DFT results

Formula; Symmetry; Method; B0 [GPa]
cubic Ta₆CrGa; Pm3̄, cubic; MACE-MPA-0 (machine-learned potential); 140